Simulation summary

According to DFT (r2SCAN), the (110) surface of Ti5Ru4Ga [P4/mmm] (8.7 Å film) has a computed E_gap of 0.00 eV.